Simulation summary

Bi2AgSbTe4 (No. 10) / r²SCAN+rVV10 / per-atom electron population of the occupied Sb(5s) states 1.9 / DOS-weighted average of E − EF over occupied Sb 5s states -9.23 eV / per-atom electron population of the occupied Sb(5p) states 3.0 / DOS-weighted average of E − EF over occupied Sb 5p states -3.62 eV / per-atom electron population of the occupied Te(5s) states 1.9 / DOS-weighted average of E − EF over occupied Te 5s states -11.76 eV
LaAgTlCl5 (No. 15) / r²SCAN+rVV10 / per-atom electron population of the occupied Tl(6s) states 1.9 / occupied Tl 6s band center relative to the valence band maximum -3.23 eV / per-atom electron population of the occupied Tl(6p) states 0.7 / per-atom electron population of the occupied Ag(4d) states 9.9 / occupied Ag 4d band center relative to the valence band maximum -1.68 eV / per-atom electron population of the occupied La(5d) states 1.5